First-principles data

Calculations on KFe2BiAs (I4mm, no. 107) (under biaxial strain of +2.25% in the (100) plane) with WC yield a net spin moment of 0.81 μB/atom. Calculations on ZnFe2Se4 (Fd-3m) with PBEsol (remark: not the ground state) yield a net spin moment of 0.29 μB/atom. Calculations on MnNiCl2Br2 (C2/m, no. 12) with r2SCAN0 yield a net spin moment of 1.17 μB/atom. With PBE+U, we obtain for Ba2NiSe3O9 (P-1, no. 2) a net spin moment of 0.13 μB/atom. Calculations on V4Co2O9F3 (C2, no. 5) with r2SCAN yield a net spin moment of 0.50 μB/atom. With optB88-vdW, we obtain for VO2 (Fm-3m, no. 225) (under 6 GPa) a net spin moment of 0.33 μB/atom. With PBE+U, we obtain for Li2Ni3TeO8 (R-3m, no. 166) a net spin moment of 0.29 μB/atom. With PBE, we obtain for MnMoN2 (P-6m2) (remark: not the ground state) a net spin moment of 0.73 μB/atom. Calculations on B2 CoFe (Pm-3m, no. 221) with optB88-vdW yield a net spin moment of 2.22 μB/atom. Measurements on CoFe (Pm-3m) find a saturation moment per atom of 2.5 μB (ordered CsCl type, 298 K, atomically ordered, approximate value). Calculations on Pt4VSi3 (Pm) with PBEsol yield a net spin moment of 0.22 μB/atom. With RPBE, we obtain for MoPI (P-6m2, no. 187) a net spin moment of 0.32 μB/atom. With revPBE, we obtain for RuCoNi2Al4 (R-3m) (-0.8% biaxial strain in the (0001) plane) a net spin moment of 0.15 μB/atom.